DFT results

r²SCAN ΔSCF on r²SCAN+rVV10 geometries run on clean (100) surface of copper, C atom (in C6H18N3Ti; bonded to 3 H and N; one of 6 alike) of the adsorbed product of the step Ti(NMe2)4 → Ti(NMe2)3* + NMe2*, coverage 0.99 per nm² (remark: not checked against measurements; the product may have lower forms) finished: initial-state part of the C 1s shift (relative to C bonded to 3 H and N in gaseous Ti(NMe2)4, a mean over 8 such atoms, after adding the adsorbate-free surface's work function) = 1.50 eV
r²SCAN ΔSCF on r²SCAN+rVV10 geometries run on pristine monoclinic ZrO2(-111), C atom (in CF; bonded to F, and to O and Zr of the surface) of reacted CF2 (split into CF (on O and Zr) and F (on Zr)), coverage 0.75 per nm² (remark: not checked against measurements; other products may be lower) finished: initial-state component of the C 1s binding energy shift with respect to C coordinated by 2 F atoms in gaseous CF2 = -1.57 eV
r²SCAN ΔSCF on r²SCAN+rVV10 geometries run on TiN(111) with a complete NH monolayer at the would-be N positions, C atom (in C8H24N4Ta; bonded to 3 H and N; one of 8 alike) of the adsorbed product of the step N-H* + Ta(NMe2)5 → N-Ta(NMe2)4* + HNMe2, coverage 1.08 per nm² (remark: not checked against measurements; an idealized termination; the product may have lower forms) finished: initial-state part of the C 1s shift (relative to C bonded to 3 H and N in gaseous Ta(NMe2)5, after adding the adsorbate-free surface's work function) = -0.61 eV
r²SCAN ΔSCF on r²SCAN+rVV10 geometries run on adsorbate-free β-Si3N4(10-10), C atom (in C6H6N; bonded to H and 2 C; one of 4 alike) of reacted aniline (split into C6H6N (on Si) and H (on N)), coverage 0.76 per nm² (remark: not checked against measurements; other products may be lower) finished: initial-state part of the C 1s shift (relative to C bonded to H and 2 C in gaseous aniline, a weighted mean over 5 such atoms) = 2.26 eV
r²SCAN ΔSCF on r²SCAN+rVV10 geometries run on (0001) face of hexagonal-phase La2O3 after hydroxylation, with OH at an areal density of 10.0 nm⁻², C atom (in C4H10AlO; bonded to H, O and 2 C) of the adsorbed product of the step O-H* + AlMe2(OiPr) → O-AlMe(OiPr)* + CH4, coverage 0.83 per nm² (remark: not checked against measurements; one of several forms of this termination; the surface is metastable, as it has a lower form; the product may have lower forms) finished: initial-state part of the C 1s shift (relative to C bonded to H, O and 2 C in gaseous AlMe2(OiPr)) = -0.51 eV